amorphous SiO2 with one OH group to six Si (modelled as Si36O75H6), one HCl molecule, at one cell's bottleneck, centred 0.51 Å from the nearest atom of the undisturbed glass, closest contact H to O 1.60 Å | r2SCAN+rVV10 (remark: the glass is a bond-switching model; the top is approximate, as no saddle converged) | length of the activated jump: 5.7 Å | Δr_max of the glass atoms (initial to final state of the jump): 1.6 Å | single-hop migration barrier from the shallower site (coarser settings): 0.60 eV | E_m of that single hop from its lower-energy site (coarser settings): 0.92 eV
amorphous SiO2 (low density), one HCl molecule, at one cell's bottleneck, in a ring of 9 Si and 9 O atoms, centred 2.72 Å from the nearest atom of the undisturbed glass, closest contact H to O 2.71 Å | r2SCAN+rVV10 (remark: the glass is a bond-switching model; the top is approximate, as no saddle converged) | length of the activated jump: 5.3 Å | Δr_max of the glass atoms (initial to final state of the jump): 0.1 Å | single-hop migration barrier from the shallower site (coarser settings): 0.19 eV | E_m of that single hop from its lower-energy site (coarser settings): 0.20 eV
phosphosilicate glass with one P to eight Si (modelled as Si32P4O74), one triplet O2 molecule, at one cell's bottleneck, in a ring of 9 Si, 1 P and 10 O atoms, centred 2.06 Å from the nearest atom of the undisturbed glass, closest contact O to O 2.51 Å | r2SCAN+rVV10 (remark: the glass is a bond-switching model; the search can miss sites where the gas takes an electron or reacts) | length of the activated jump: 6.9 Å | Δr_max of the glass atoms (initial to final state of the jump): 0.2 Å | single-hop migration barrier from the shallower site (coarser settings): 0.66 eV | E_m of that single hop from its lower-energy site (coarser settings): 0.83 eV
methyl-terminated OSG (SiCOH) with Me/Si = 1.0 (Si22C22O33H66 cell), one N2 molecule, at one cell's bottleneck, centred 1.54 Å from the nearest atom of the undisturbed glass, closest contact N to H 2.46 Å | r2SCAN+rVV10 (remark: the glass is a bond-switching model; the gas only turns or shifts at the saddle; the top is approximate, as no saddle converged) | length of the activated jump: 0.1 Å | Δr_max of the glass atoms (initial to final state of the jump): 0.3 Å | single-hop migration barrier from the shallower site (coarser settings): 0.63 eV | E_m of that single hop from its lower-energy site (coarser settings): 0.63 eV